- tetragonal Ru$_{2}$Ti$_{3}$ (P4/mmm), (101)-oriented surface, 11.9 Å thick film: PBEsol WF 3.9 eV
- tetragonal Cu$_{5}$Ni$_{2}$Pt (I4/mmm), (100)-oriented surface, 5.4 Å thick film: HISS (remark: doubtful) WF 4.5 eV